{"compound": "dissociation of adsorbed SiHCl2 into adsorbed SiCl2 and H on Rh(111)", "method": "rev-vdW-DF2", "remark": "this method missed its lab check; the saddle is mainly another motion than the bond's breaking", "activation barrier from the adsorbed reactant [eV]": 0.19}
{"compound": "NH2 + O → NH + OH reaction with all species adsorbed on Ni(111)", "method": "RPBE//rev-vdW-DF2", "remark": "not checked against measurements", "reaction energy (each species adsorbed separately) [eV]": -0.05}
{"compound": "the gas-phase dissociative ionization e⁻ + InCl(NMe2)2 → InCl(NMe2)⁺ (as loosely held pieces) + NMe2 + 2 e⁻", "method": "PBE0-D3(BJ)//ωB97X-D3(BJ)", "remark": "not checked against measurements", "thermochemical threshold energy at 0 K [eV]": 7.44}
{"compound": "amorphous oxide of In and Ga in the atomic ratio 1:1", "system": "O atom (bonded to 3 In and 1 Ga; 3.53 Å from the defect) at interstitial H (charge -1; as a hydroxyl; nearest metals Ga at 2.4 Å, In at 2.6 Å, Ga at 2.9 Å, Ga at 3.0 Å and Ga at 3.1 Å)", "method": "HSE06 on r2SCAN geometries", "remark": "such values missed their lab check; a learned potential made the glass; metals trap two of the electrons, and in HSE06 such forms are almost never as stable as charge +1; includes a lasting rearrangement of the glass", "quadrupole coupling C_Q of ¹⁷O [MHz]": 2.84}
{"compound": "amorphous InGaZnO4 (a-InGaZnO4)", "system": "In atom (bonded to 5 O; 3.25 Å from the defect) at interstitial H (charge -1; as a hydroxyl; nearest metals Ga at 2.4 Å, In at 2.6 Å, Ga at 2.7 Å, Zn at 2.8 Å and In at 3.3 Å)", "method": "r2SCAN", "remark": "not checked against measurements; a learned potential made the glass; it may ionize in a larger cell; metals trap two of the electrons, and in HSE06 such forms are almost never as stable as charge +1; without the cell's charged background, about 0.2 eV higher per unit of positive charge; with the core hole its sign may differ", "initial-state In 1s binding-energy shift (relative to its element's mean in the defect-free film) [eV]": -0.07, "initial-state In 1s binding-energy shift (relative to the same atom without the defect) [eV]": -0.08}
{"compound": "the reaction H2O* → OH* + H* on Ir(111) precovered with 13.6 F per nm²", "system": "1.03 nm² cell", "method": "harmonic transition-state theory on RPBE//rev-vdW-DF2", "remark": "any barrier to entering the layer is left out", "log10 of the reaction probability per collision from the gas (300 °C, if the layer doesn't block it)": -9.4}
{"compound": "clean α-MoO3(010)", "system": "ligand transfer O* + TiF4 → O-TiF3* + F*, which hands F to a top Mo atom (originally bonded to 6 O), surface unit cell of 1.29 nm²", "method": "transition-state theory on RPBE//r2SCAN+rVV10", "remark": "not checked against measurements; a lower path may exist; the slab may be too thin", "log10 of the rate of crossing the barrier in s⁻¹ (from the gas at 1 Torr, per free site, 150 °C)": -17.6, "log10 of the rate of crossing the barrier in s⁻¹ (from the gas at 1 Torr, per free site, 250 °C)": -14.0, "log10 of the rate of crossing the barrier in s⁻¹ (from the gas at 1 Torr, per free site, 350 °C)": -11.6}
{"compound": "bare m-ZrO2(-111) surface", "system": "reaction Zr* + SiF4(g) → [1 Si in Zr's place]* + ZrF4(g) at a top Zr atom (originally bonded to 6 O), surface unit cell of 1.33 nm²", "method": "ωB97M-V//r2SCAN+rVV10", "remark": "not checked against measurements", "reaction energy of the conversion [eV]": 2.37}
{"compound": "dissociation of adsorbed SiHCH3 into adsorbed SiCH3 and H on the Co/Si-terminated CoSi2(110) surface", "method": "harmonic transition-state theory on r2SCAN+rVV10//rev-vdW-DF2", "remark": "the same calculation in rev-vdW-DF2 missed its lab check on barriers", "log10 of the forward rate constant in s⁻¹ (200 °C)": 12.6, "log10 of the forward rate constant in s⁻¹ (300 °C)": 12.8, "log10 of the forward rate constant in s⁻¹ (400 °C)": 12.9, "log10 of the backward rate constant in s⁻¹ (300 °C, per site at unit coverages)": 8.0}
{"compound": "bare Mo(110)", "system": "O atom (bonded to C and Hf) of intact adsorbed Hf(OMe)4, coverage 0.89 per nm²", "method": "PBEsol ΔSCF on r2SCAN+rVV10 geometries", "remark": "its lab check passed, but had no case like this; the hole is probably overscreened in this small cell", "core-level O 1s binding energy (from the Fermi level, calibrated to one measured line) [eV]": 531.62}
{"compound": "Hf(OMe)4 adsorbed on amorphous SiO2 with 4.1 OH per nm²", "system": "coverage 0.69 per nm², intact", "method": "HSE06-D3//r2SCAN+rVV10", "remark": "the same calculation in r2SCAN+rVV10 missed its lab check; one small patch, and a learned potential made the glass; counts from the monomer, though the vapour can be largely dimers; the surface is metastable, as it has a lower form", "adsorption energy (negative if bound) [eV]": -1.36}
{"compound": "Ta3N5", "space_group": "Cmcm", "system": "Si on N's site, on the 8f site with 4 Ta neighbours at a mean 2.12 Å, with chemical potentials relative to the elements of -1.62 eV for Si and -1.02 eV for N", "method": "r2SCAN with HSE06 band edges", "remark": "a lower state may be missing; an unsure finite-size correction; not checked against measurements", "formation energy with Fermi level at valence band top (charge +7) [eV]": -7.75, "formation energy with Fermi level in mid gap [eV]": 0.20}